Simulation summary

SevenNet-l3i5 (machine-learned potential) predicts that a P atom occupying a S lattice site (PS) (next to 3 Mo) in ordered W0.5Mo0.5S0.5Te1.5 (space group P3m1) (on 1 of 6 sublattice sites) (remark: doubtful: it includes the strain energy of another functional's geometry) has a substitution energy E_sub of 0.40 eV.

r2SCAN+SOC gives Hg substituting for Al in SrRhAl4Si2 (space group P4/mmm) (1 in 16) a substitution energy E_sub of 0.98 eV.

r2SCAN meta-GGA gives a Mn atom occupying a Ru lattice site (MnRu) in RuSn2 (space group I4/mcm) (on 1 of 8 sublattice sites) a substitution energy E_sub of -0.15 eV.

DFT (PBEsol) gives a Sn atom occupying an In lattice site (SnIn) (site 1 of 5) in In5AlP4Sb2 (space group P1) (on 1 of 20 sublattice sites) (remark: doubtful) a substitution energy E_sub of 0.48 eV.

r2SCAN meta-GGA predicts that an Au atom occupying a Si lattice site (AuSi) in thortveitite-type Y2Si2O7 (on 1 of 6 sublattice sites) has a substitution energy E_sub of 12.12 eV.

r2SCAN+rVV10 predicts that a Zn atom occupying a Bi lattice site (ZnBi) in Bi4Si3O12 (space group I-43d) (on 1 of 8 sublattice sites) has a substitution energy E_sub of 2.40 eV.

HSE06 hybrid DFT predicts that a F atom occupying an O lattice site (FO) (site 1 of 2) in Nb4O5 (space group P42/nmc) (on 1 of 20 sublattice sites) has a substitution energy E_sub of -0.22 eV.

PET-OMat-S (machine-learned potential) predicts that a substitutional Rh dopant (RhGe) in Ge (space group P-3m1) (on 1 of 36 sublattice sites) has a substitution energy E_sub of 0.77 eV.

DFT (PBEsol) gives a Cu atom occupying an Ir lattice site (CuIr) in Mo3Ir (space group Pm-3n) (on 1 of 8 sublattice sites) a substitution energy E_sub of 0.84 eV.

r2SCAN meta-GGA predicts that a Mg atom occupying an In lattice site (MgIn) (site 1 of 3) in ordered In1.5Ga1.5BAs4 (space group Pm) (on 1 of 6 sublattice sites) (remark: doubtful) has a substitution energy E_sub of -0.28 eV.

PET-OMat-S (machine-learned potential) predicts that a Pb atom occupying an In lattice site (PbIn) (6-fold site) in Ba2In2O5 (space group Ima2) (on 1 of 8 sublattice sites) has a substitution energy E_sub of 1.72 eV.

DFT (PBEsol) predicts that Cd substituting for Ga (site 1 of 2) in BaGa4O7 (space group Pmn21) (1 in 16) has a substitution energy E_sub of 4.49 eV.

DFT (PBEsol) predicts that a F atom occupying a N lattice site (FN) (next to 6 Nb) in ZrNb3N4 (space group P-6m2) (on 1 of 16 sublattice sites) has a substitution energy E_sub of 1.84 eV.

r2SCAN+SOC gives a Nb atom occupying a Ti lattice site (NbTi) in ordered Zr0.5Ti0.5Fe (space group P4/mmm) (on 1 of 8 sublattice sites) (remark: doubtful: it includes the strain energy of another functional's geometry) a substitution energy E_sub of 0.75 eV.

PET-OMAD-S (machine-learned potential) gives a Nb atom occupying a Ti lattice site (NbTi) in TiIrZn2 (space group F-43m) (on 1 of 8 sublattice sites) a substitution energy E_sub of 0.61 eV.

r2SCAN meta-GGA predicts that a Nb atom occupying a Cu lattice site (NbCu) in TiCu2Al (space group Fm-3m) (on 1 of 16 sublattice sites) has a substitution energy E_sub of 1.27 eV.

r2SCAN meta-GGA predicts that a Co atom occupying a Fe lattice site (CoFe) (next to 1 Al and 13 Fe) in Fe8Al (space group I4/mmm) (on 1 of 24 sublattice sites) has a substitution energy E_sub of -0.35 eV.

HSE06 hybrid DFT predicts that Bi substituting for Hg in Cu2HgSiSTe3 (space group Cm) (1 in 4) (remark: doubtful: it includes the strain energy of another functional's geometry) has a substitution energy E_sub of 1.21 eV.

r2SCAN meta-GGA predicts that In substituting for Pd (site 1 of 5) in MgPd14Sb (space group P4/mmm) (1 in 28) (remark: doubtful) has a substitution energy E_sub of -1.91 eV.

MACE-MPA-0 (machine-learned potential) gives Cd substituting for Zr in orthorhombic CaZrO3 (space group Pnma) (1 in 8) a substitution energy E_sub of 9.07 eV.

optB88-vdW gives a Ga atom occupying a Sn lattice site (GaSn) in MgAg2SnTe4 (space group I-4) (on 1 of 5 sublattice sites) (remark: doubtful: it includes the strain energy of another functional's geometry) a substitution energy E_sub of -0.13 eV.

HSE06 hybrid DFT gives S substituting for Sb (site 4 of 4) in Ga3Al5As4Sb4 (space group R3m) (1 in 12) (remark: doubtful) a substitution energy E_sub of -0.31 eV.

DFT-LDA gives a Ge atom occupying a Sb lattice site (GeSb) (site 2 of 3) in ordered In0.25Ga0.75As0.25Sb0.75 (space group Pm) (on 1 of 12 sublattice sites) (remark: doubtful: it includes the strain energy of another functional's geometry) a substitution energy E_sub of 0.34 eV.

r2SCAN+rVV10 predicts that a Ta atom occupying a Mn lattice site (TaMn) in MnSn2 (space group I4/mcm) (on 1 of 8 sublattice sites) (remark: doubtful) has a substitution energy E_sub of 0.20 eV.